{"compound": "Zn3SeTe2", "space_group": "I-4m2", "method": "PBEsol", "volume [Å³/atom]": 26.0}
{"compound": "PbHg2SSe2", "space_group": "P-3m1", "method": "r²SCAN+rVV10", "volume [Å³/atom]": 24.0}
{"compound": "RhCoCu4Al6", "space_group": "P2/m", "method": "LDA", "mean density of states in a window of roughly ±0.4 eV centred on EF [states/eV per atom]": 0.344}
{"compound": "tetragonal In4N2PAs", "space_group": "I-42m, No. 121", "method": "PBEsol", "volume [Å³/atom]": 20.6}
{"compound": "RuV2NbO8", "space_group": "Cm", "system": "+1.5% uniaxial strain along [001]", "method": "PET-OMat-S (machine-learned potential)", "volume [Å³/atom]": 12.9}
{"compound": "trigonal Zn2SeTe", "space_group": "P3m1, No. 156", "method": "PBEsol+D3", "electron effective mass m* [m0]": 0.10}
{"compound": "TaSTe", "space_group": "F-43m", "method": "PET-OMat-S (machine-learned potential)", "remark": "doubtful: the cell is unstable against strain in DFT", "polycrystalline longitudinal sound velocity [km/s]": 3.177, "isotropic aggregate VS [km/s]": 1.401, "θD from elastic constants [K]": 161.4}
{"compound": "orthorhombic LuYZrTa", "space_group": "Pmm2, No. 25", "system": "8 GPa", "method": "r2SCAN", "lattice parameter along the a axis [Å]": 3.152, "lattice parameter b [Å]": 5.014, "lattice constant c [Å]": 5.702, "D_calc [g/cm³]": 9.878, "⟨dNN⟩ [Å]": 3.018, "shortest Zr–X distance (X in the first shell) [Å]": 2.949}
{"compound": "trigonal BaHg2SnO5", "space_group": "P3m1, No. 156", "method": "r²SCAN+D3(BJ)", "heat of formation [eV atom⁻¹]": -1.05}
{"compound": "hexagonal BeReN2", "space_group": "P6_3/mmc, No. 194", "method": "PBEsol", "volume [Å³/atom]": 8.2}
{"compound": "hexagonal TiAl3C3", "space_group": "P6_3/mmc, No. 194", "method": "LAK", "mean density of states in a window of roughly ±0.4 eV centred on EF [states/eV per atom]": 0.216}
{"compound": "Tl2DyCuCl6", "space_group": "Fm-3m", "method": "LDA", "total magnetic moment per atom [μB per atom]": 0.50}
{"compound": "cubic ZrPtGe", "space_group": "F-43m, No. 216", "method": "PBE", "electron effective mass m* [m0]": 1.10}
{"compound": "orthorhombic KLaTi2O6", "space_group": "Amm2, No. 38", "method": "LDA", "electron effective mass m* [m0]": 0.90}
{"compound": "trigonal K2NaCl3", "space_group": "P-3m1, No. 164", "system": "(0001)-plane biaxial strain: +0.75%", "method": "PBEsol", "wavenumber of the lowest-lying optical phonon at the Brillouin zone centre (negative if imaginary) [cm^-1]": 75.96, "average high-frequency dielectric constant": 2.449, "orientationally averaged refractive index in the long-wavelength limit": 1.565, "birefringence Δn (ne − no)": 0.003}
{"compound": "Ru7Rh", "space_group": "Amm2", "system": "+3.6% shear strain between [001] and [100]", "method": "r2SCAN", "mean density of states in a window of roughly ±0.2 eV centred on EF [states/eV per atom]": 0.821, "energy relative to the unstrained structure [meV/atom]": 10.26, "τ [GPa]": 6.822}
{"compound": "hexagonal Ni2CoPd", "space_group": "P-6m2, No. 187", "method": "PBE", "volume [Å³/atom]": 12.2}
{"compound": "orthorhombic AlB3N4", "space_group": "Imm2, No. 44", "system": "4.5 GPa", "method": "r²SCAN+D3(BJ)", "lattice parameter along the a axis [Å]": 2.616, "lattice parameter b [Å]": 12.24, "lattice constant c [Å]": 4.672, "D_calc [g/cm³]": 2.561, "⟨dNN⟩ [Å]": 1.488, "shortest N–X distance (X in the first shell) [Å]": 1.356}
{"compound": "orthorhombic CoPbH3", "space_group": "Cmcm, No. 63", "method": "r²SCAN+rVV10", "heat of formation [eV atom⁻¹]": 0.28}
{"compound": "monoclinic HZO (HfZrO4)", "space_group": "P2_1/c, No. 14", "system": "(001)-plane biaxial strain: -3%", "method": "PBEsol", "lattice parameter along the a axis [Å]": 5.641, "lattice parameter b [Å]": 4.693, "lattice constant c [Å]": 5.928, "D_calc [g/cm³]": 7.604, "⟨dNN⟩ [Å]": 2.052, "shortest Zr–X distance (X in the first shell) [Å]": 2.054}
{"compound": "antiperovskite Sc3InN", "space_group": "Pm-3m, No. 221", "method": "LDA", "heat of formation [eV atom⁻¹]": -1.37}
{"compound": "orthorhombic RuMnPtNi", "space_group": "Pmmm, No. 47", "method": "vdW-DF-cx", "mean density of states in a window of roughly ±0.2 eV centred on EF [states/eV per atom]": 1.119, "average vF [10⁵ m/s]": 3.035, "electron spin polarization in an energy window around EF [%]": 31.81, "maximum local spin moment [μ_B]": 2.751}
{"compound": "cubic ErPtCu4", "space_group": "F-43m, No. 216", "method": "PET-OMat-S (machine-learned potential)", "compression modulus [GPa]": 131}
{"compound": "trigonal SnGe3", "space_group": "P3m1, No. 156", "method": "PBEsol+SOC", "remark": "doubtful: it includes the strain energy of another functional's geometry", "heat of formation [eV atom⁻¹]": 0.06}